Computed values

formula & symmetry & method & remark & net magnetic moment μ [Bohr magnetons per atom] \\
\hline
triclinic Cu16Ga16Te16SeS15 & P1, triclinic & r2SCANh & - & 0.00 \\
orthorhombic CaLu2O4 & Pnma, orthorhombic & DFT-HSE06 & - & 0.00 \\
tetragonal LiCo2Ga & I4/mmm, tetragonal & DFT-r2SCAN & the magnetic order is undecided & 0.66 \\
monoclinic HfZr4O & C2/c, monoclinic & r2SCAN+rVV10 & - & 0.00 \\
Sr4BiOsV6O22 & P1 & DFT-r2SCAN & the magnetic order is undecided & 0.03 \\
Gd2PI2 & P-3m1 & r2SCAN+rVV10 & - & 0.00 \\
monoclinic Cu5Sn2Te7 & C2, monoclinic & DFT-r2SCAN & - & 0.00 \\
orthorhombic CeVN2 & Pmmn, orthorhombic & DFT-r2SCAN & the magnetic order is undecided & 0.00 \\
tetragonal LaAu4Cd2 & I4/mmm, tetragonal & DFT-r2SCAN & - & 0.00 \\
tetragonal RbFe2As2 & I4/mmm, tetragonal & DFT-r2SCAN & - & 0.00 \\
orthorhombic TlCdBr3 & Pnma, orthorhombic & DFT-r2SCAN & - & 0.00 \\
Mn3Ga2Si3O12 garnet & - & r2SCAN+U & the magnetic order is undecided & 0.00 \\